tantalum mononitride in #189, Be incorporated on the Ta sublattice, the lowest of the inequivalent sites by PBEsol on r2SCAN geometries (remark: not checked against measurements; may not be converged with the cell's size) => solution energy of Be relative to bulk Be and bulk Ta 2.17 eV
RhSi in Pnma, interstitial Li by PBEsol on r2SCAN geometries (remark: not checked against measurements) => solution energy of Li relative to bulk Li 1.02 eV
Co atom dissolved interstitially in amorphous GeS2, charge +2, Fermi level at mid-gap, mean over cells' lowest sites by DD-PBE0 on r2SCAN geometries (remark: not checked against measurements; a learned potential made the glass; the guest binds to a flaw of the glass in some cells) => solution energy relative to a free Co atom -2.58 eV
Ni2Al3 in #164, Mn incorporated on the Ni sublattice, rich limits set by the pure elements or spontaneous vacancies, ignoring other compounds by RPBE on r2SCAN geometries (remark: not checked against measurements) => heat of solution of bulk manganese at the Ni-rich limit 1.65 eV, heat of solution of bulk manganese at the Al-rich limit 0.16 eV
dinickel silicide in #62, Cd incorporated on the Ni sublattice, the lowest of the inequivalent sites, rich limits set by the pure elements or spontaneous vacancies, ignoring other compounds by DFT (r2SCAN) (remark: not checked against measurements) => heat of solution of bulk cadmium at the Ni-rich limit 2.71 eV, heat of solution of bulk cadmium at the Si-rich limit 1.92 eV
niobium metal in #229, substitutional Be by DFT (r2SCAN) (remark: not checked against measurements) => solution energy of Be relative to bulk Be 0.61 eV
ScAl in #221, Nb incorporated on the Al sublattice by RPBE on r2SCAN geometries (remark: not checked against measurements) => solution energy of Nb relative to bulk Nb and bulk Al 0.24 eV
osmium in #194, bound vacancy–fluorine pair, F next to 3 Os, including the vacancy's formation, F taken from HF with release of H2 by PBEsol on rescaled r2SCAN geometries (remark: not checked against measurements) => energy of solution ΔE_sol (ZPE not included) 6.06 eV, zero-point-corrected dissolution energy (zero-point term from r²SCAN) 6.01 eV
an extra Pt atom in amorphous TaC, relaxed from the largest voids, mean over sites by DFT (r2SCAN) (remark: not checked against measurements; a learned potential made the glass; the glass settled further at some sites) => solution energy referenced to bulk Pt -0.54 eV
trimolybdenum silicide in #223, Cr incorporated on the Mo sublattice by DFT (r2SCAN) (remark: not checked against measurements) => solution energy of Cr relative to bulk Cr and bulk Mo 0.53 eV
Nb4N3 in I4/mmm, Ag on N's site, the lowest of the inequivalent sites by DFT (r2SCAN) (remark: not checked against measurements) => defect formation energy of dissolved Ag, chemical potentials set by bulk Ag and N2 8.65 eV
molybdenum phosphide in #187, Sc incorporated on the Mo sublattice by PBEsol on r2SCAN geometries (remark: not checked against measurements) => solution energy of Sc relative to bulk Sc and bulk Mo -0.53 eV
NiSi2 in Fm-3m, Sn on Si's site, rich limits set by the pure elements or spontaneous vacancies, ignoring other compounds by optB86b-vdW on r2SCAN geometries (remark: not checked against measurements) => heat of solution of bulk tin at the Ni-rich limit 0.69 eV, heat of solution of bulk tin at the Si-rich limit 1.18 eV
dimolybdenum carbide in #60, Rh incorporated on the Mo sublattice by optB86b-vdW on r2SCAN geometries (remark: not checked against measurements) => solution energy of Rh relative to bulk Rh and bulk Mo 0.96 eV
Ta4N5 in I4/m, Ga on Ta's site, rich limits set by the pure elements or spontaneous vacancies, ignoring other compounds by PBEsol on r2SCAN geometries (remark: not checked against measurements) => heat of solution of bulk gallium at the Ta-rich limit 3.35 eV, heat of solution of bulk gallium at the N-rich limit 0.52 eV
molybdenum mononitride in #62, Li incorporated on the Mo sublattice, rich limits set by the pure elements or spontaneous vacancies, ignoring other compounds by optB86b-vdW on r2SCAN geometries (remark: not checked against measurements; the perfect host can distort, which makes this less sure) => heat of solution of bulk lithium at the Mo-rich limit -0.77 eV, heat of solution of bulk lithium at the N-rich limit -1.85 eV
extra Ni atom in porous OSG (SiCOH) with CH3:Si = 2:3, charge -1, Fermi level at mid-gap, mean over cells' lowest sites by DD-PBE0 on r2SCAN geometries (remark: not checked against measurements; the glass is a bond-switching model) => solution energy relative to a free Ni atom 2.73 eV
titanium disilicide in #63, Pd incorporated on the Ti sublattice by PBEsol on r2SCAN geometries (remark: not checked against measurements) => solution energy of Pd relative to bulk Pd and bulk Ti 2.61 eV
Mo2N in I41/amd, Re on Mo's site by PBEsol on r2SCAN geometries (remark: not checked against measurements; the host's order may not be its lowest; the perfect host can distort, which makes this less sure; may not be converged with the cell's size) => solution energy of Re relative to bulk Re and bulk Mo 0.74 eV
niobium disilicide in #180, carbon trapped by the niobium vacancy, C next to 4 Si, including the vacancy's formation, C taken from CH4 with release of H2, removed Nb referred to the pure element by RPBE on rescaled r2SCAN geometries (remark: not checked against measurements) => energy of solution ΔE_sol (ZPE not included) 6.89 eV, zero-point-corrected dissolution energy (zero-point term from r²SCAN) 6.34 eV
an extra Mo atom in amorphous Hf2Si2O5N2, charge +5, Fermi level at mid-gap, mean over cells' lowest sites by DD-PBE0 on r2SCAN geometries (remark: not checked against measurements; a learned potential made the glass) => solution energy relative to a free Mo atom -0.81 eV
RuTi in #221, chlorine trapped by the titanium vacancy, Cl next to 8 Ru and 5 Ti, including the vacancy's formation, Cl taken from Cl2 gas, removed Ti referred to the pure element by DFT (r2SCAN) (remark: not checked against measurements) => energy of solution ΔE_sol (ZPE not included) 4.71 eV, solution energy E_sol including zero-point energy 4.73 eV
single Ga interstitial in densified amorphous SiO2, charge 0, mean over cells' lowest sites by HSE06 on r2SCAN geometries (remark: not checked against measurements; the glass is a bond-switching model) => solution energy relative to a free Ga atom 0.05 eV
amorphous SiOₓ (x = 1.5) containing one interstitial Ti atom, charge +1, Fermi level at mid-gap, mean over cells' lowest sites by DD-PBE0 on r2SCAN geometries (remark: not checked against measurements; the glass is a bond-switching model; charge or spin leaves the guest in some cells; the glass settled further in some cells) => solution energy relative to a free Ti atom -2.36 eV
ruthenium oxide in #136, chlorine trapped by the ruthenium vacancy, Cl next to 1 O, including the vacancy's formation, Cl taken from HCl with release of H2, removed Ru referred to the pure element by DFT (r2SCAN) (remark: not checked against measurements; run without spin, though r2SCAN would give the crystal moments) => energy of solution ΔE_sol (ZPE not included) 6.71 eV, solution energy E_sol including zero-point energy 6.72 eV
Ag atom dissolved interstitially in amorphous La2O3, charge -1, Fermi level at mid-gap, mean over cells' lowest sites by PBEsol on r2SCAN geometries (remark: not checked against measurements; a learned potential made the glass; the glass settled further in some cells; this method may prefer other sites) => solution energy referenced to bulk Ag 1.33 eV, solution energy relative to a free Ag atom -1.75 eV
tantalum diboride in #191, Ag incorporated on the B sublattice by DFT (r2SCAN) (remark: not checked against measurements; the ideal crystal is unstable in this method) => solution energy of Ag relative to bulk Ag and bulk B 4.79 eV
ZrB2 in P6/mmm, Pd on B's site, rich limits set by the pure elements or spontaneous vacancies, ignoring other compounds by PBEsol on r2SCAN geometries (remark: not checked against measurements; may not be converged with the cell's size) => heat of solution of bulk palladium at the Zr-rich limit 2.36 eV, heat of solution of bulk palladium at the B-rich limit 3.98 eV
glassy GeS2, one H2O molecule, at one cell's lowest site, centred 2.37 Å from the nearest atom of the undisturbed glass, closest contact O to Ge 2.00 Å by rev-vdW-DF2 on r2SCAN+rVV10 geometries (remark: not checked against measurements; a learned potential made the glass; bonds of the glass change) => insertion energy (from the gas phase, negative when bound) -0.51 eV
amorphous SiOₓ with x = 1.5 (modelled as Si44O66), one triplet O2 molecule, at one cell's lowest site, centred 2.82 Å from the nearest atom of the undisturbed glass, closest contact O to O 2.83 Å by r2SCAN on r2SCAN+rVV10 geometries (remark: not checked against measurements; the glass is a bond-switching model; the search can miss sites where the gas takes an electron or reacts) => insertion energy (from the gas phase, negative when bound) -0.08 eV
Mo3Al in #223, Ru incorporated on the Al sublattice by PBEsol on r2SCAN geometries (remark: not checked against measurements) => solution energy of Ru relative to bulk Ru and bulk Al 1.61 eV
added Ti atom in a-SiCN:H (H content 21 at.%), charge +3, Fermi level at mid-gap, mean over cells' lowest sites by DFT (r2SCAN) (remark: not checked against measurements; the glass is a bond-switching model; the guest binds to a flaw of the glass in some cells; the glass settled further in some cells) => solution energy referenced to bulk Ti 1.50 eV, solution energy relative to a free Ti atom -3.15 eV